the Mg$_3$BaGeN$_4$ (010) surface (space group Cm) was studied in DFT (r2SCAN), where its ionization energy equals 3.7 eV. MgHfN2 (space group I41/amd) was studied in DFT (r2SCAN), where its phonon mean-free-path at a normalised accumulated thermal conductivity of 0.5 at room temperature (Peierls–Boltzmann equation, r²SCAN) equals 248.5 nm and its four-phonon contribution to the total scattering rate of heat-carrying phonons at room temperature (r2SCAN) equals 11.38 %. La$_2$SeS$_2$ (space group P$\bar{3}$m1) was studied in HSEsol, where its magnetic moment per atom equals 0.0 Bohr magnetons per atom. kanonaite (AlMnSiO$_5$) was studied in PBEsol+DMFT at 600 K with no U on the anions, where its optical absorption edge of the insulator at α = 5 μm⁻¹ from dynamical mean-field theory equals 4.6 eV, its α(633 nm) from DMFT equals 0.0 per μm, its 633 nm optical reflectivity within DMFT equals 9 %, its calculated paramagnetic bandgap E$_g$ in the dynamical mean-field theory optics calculation equals 2.3 eV and its DMFT-calculated solar absorptivity of the insulator at a film thickness of 200 nm equals 11 %.